Simulation summary

When the gas-phase dissociation HiPr-amd → iPr-amd + H (parent molecule: N,N'-diisopropylacetamidine) is calculated with r2SCAN-D4//ωB97X-D3(BJ) (remark: not checked against measurements), the bond dissociation energy (BDE) at 0 K is 3.85 eV.